AgAlSiTe4 (I-4, No. 82), uniaxial strain ε = +1.6% along [001]; SCAN+rVV10; theoretical min. direct gap 1.879 eV
W-Au compound WAu4 (I4/m, No. 87); r2SCAN meta-GGA; unit-cell parameter a 6.390 Å; unit cell dimension c 4.173 Å; volumetric mass density 18.94 g/cc; mean nearest-neighbor separation 2.832 Å; shortest W–X distance (X in the first shell) 2.836 Å; maximum first-shell bond length around tungsten 2.892 Å
tin platinum sulfide SnPtS4 (Imma, No. 74); PET-OMat-S (machine-learned potential); VRH shear modulus G 28.77 GPa; Hill-averaged Young's modulus 70.84 GPa; Poisson's ratio (Voigt–Reuss–Hill average) 0.231; isotropic aggregate V_P 3.929 km/s; polycrystalline shear wave velocity 2.324 km/s; Θ_D (elastic) 269.7 K
As2CV2 (R-3m, No. 166), biaxially strained by +1.5% in the (0001) plane; N12 (remark: doubtful: the average over energy may be far from the value at the Fermi level itself, and can even change the other way); N(E) within ~0.2 eV of E_F 0.645 states/eV per atom
Mn-Fe-Co compound Mn2FeCo (Amm2, No. 38), biaxially strained by +0.5% in the (001) plane; DFT (PBEsol); N(E) within ~0.2 eV of E_F 1.314 states/eV per atom; energy difference ΔE with respect to the unstrained lattice 0.919 meV atom⁻¹; average in-plane normal stress (+ tensile, − compressive) 2.892 GPa
Au-Ag-Co-In compound AuAgCo2In2 (P3m1, No. 156); DFT (PBEsol); atomic volume 15.6 Å³ per atom
barium strontium gallium oxide Ba2SrGaO (P4/mmm, No. 123); MS-PBEl; atomic volume 31.1 Å³ per atom
silver scandium aluminum selenide AgSc4AlSe8 (P-42m, No. 111), uniaxial strain ε = +2.4% along [100]; DFT-LDA; reciprocal of the direction-averaged inverse hole effective mass 1.387 m₀
Sr-Ru-Sn compound SrRu2Sn2 (I4/mmm, No. 139); DFT (PBEsol) (remark: without LO-TO splitting); ω_max(Γ) 243 1/cm
CuFO2 (C2221, No. 20), biaxially strained by -3% in the (001) plane; PBEsol+DMFT; largest long-lived d-shell local moment in the paramagnetic state 0.114 Bohr magnetons; maximum short-time (τ = 0) d-shell moment 0.923 Bohr magnetons; quasiparticle mass renormalization 1.463
Mn2CuAu3 (Cmmm), +3.6% shear strain between [001] and [100]; PBEsol+DMFT; theoretical band gap 0.00 eV
Cl5Cs2NaNbO (I4mm, No. 107); SevenNet-0 (machine-learned potential); VRH shear modulus G 9.45 GPa; Hill-averaged Young's modulus 24.34 GPa; C11 26.48 GPa; C12 13.81 GPa; C13 13.40 GPa; C33 40.88 GPa
AsIn3Sb2 (P-3m1, No. 164), uniaxial strain ε = +0.8% along [0001]; OFR2; N(E) within ~0.4 eV of E_F 0.530 states/eV per atom
NiO3Se (Pnma, No. 62); TM (remark: not the ground state); theoretical band gap 1.46 eV
Ba4Au8SnBiAs6 (I-42m); r2SCAN meta-GGA; atomic volume 24.3 Å³ per atom
Ta-Ru-Co-Ni compound Ta2RuCo3Ni2 (Cmmm, No. 65); r2SCAN meta-GGA; isotropic aggregate V_P 5.643 km/s; polycrystalline shear wave velocity 3.141 km/s; Θ_D (elastic) 449.2 K
copper bismuth platinum oxide CuBi2PtO6 (R3, No. 146); WC; total magnetic moment per atom 0.08 μB/atom
copper iron selenide CuFe2Se4 (C2/m, No. 12); MACE-MPA-0 (machine-learned potential); ΔH_f -0.19 eV per atom
Ru-Ni-Al compound RuNiAl (P3m1, No. 156), constrained to the CoNiAl lattice; vdW-DF-cx; N(E) within ~0.2 eV of E_F 0.977 states/eV per atom
Mn-Fe compound MnFe3 (Pmma, No. 51); HSE06 hybrid DFT; theoretical band gap 0.00 eV
CS2 (Pbcn, No. 60), at 2 gigapascals; HSE06+D3; unit-cell parameter a 5.611 Å; unit-cell parameter b 7.287 Å; unit cell dimension c 6.802 Å; volumetric mass density 1.818 g/cc; mean nearest-neighbor separation 1.539 Å; shortest C–X distance (X in the first shell) 1.539 Å; vs observed: CS2 (Cmce) at ambient pressure: density = 1.554 g/cm³
zinc iron selenide ZnFe2Se4 (C2/m, No. 12); r2SCAN meta-GGA (remark: doubtful: the cell isn't fully relaxed); ΔH_f -0.29 eV per atom
iron titanium silicide FeTi2Si2 (C2/m, No. 12); AM05 (remark: doubtful: it includes the strain energy of another functional's geometry); ΔH_f -0.82 eV per atom
potassium calcium niobium oxide KCaNb2O6 (Cmmm, No. 65); r2SCAN meta-GGA; ΔH_f -2.98 eV per atom
aluminum hafnium niobium oxide AlHf2NbO8 (I-4m2, No. 119); HSE06 hybrid DFT; electron band mass 1.17 m₀
La-Pt-Cd compound La2Pt3Cd3 (Amm2, No. 38); MACE-MPA-0 (machine-learned potential) (remark: without LO-TO splitting); ω_max(Γ) 137 1/cm
O′3-type Co2Na3O6Sb, FM configuration; DFT (PBEsol); atomic volume 10.9 Å³ per atom
cobalt nickel silicide CoNiSi4 (Pmmn, No. 59), +3% biaxial strain in (100), no Poisson relaxation; LAK; N(E) within ~0.4 eV of E_F 0.197 states/eV per atom
Fe-Co-Pt compound Fe3Co4Pt3 (P3m1, No. 156); MACE-MPA-0 (machine-learned potential); lowest zone-center optical phonon frequency (negative if imaginary) 28.20 1/cm
Au-Ga compound Au3Ga2 (P-3m1, No. 164); r2SCAN meta-GGA; atomic volume 18.8 Å³ per atom
Ge4Mg4SSe4Te3 (P1, No. 1); DFT (PBEsol); atomic volume 22.9 Å³ per atom
BaLaO6SrTa (Cm, No. 8), uniaxial strain ε = +1.5% along [001]; sX-LDA; theoretical band gap 4.84 eV